Simulation summary

Q: What does DFT (PBEsol) give for a (10-10)-oriented surface of AuCoS2 (R-3m) (3.8 Å film)?
A: The maximum local spin moment is 0.463 μB.

Q: What does HSE06 hybrid DFT give for SmLu3S8 (P1)?
A: The maximum local spin moment is 4.940 μB.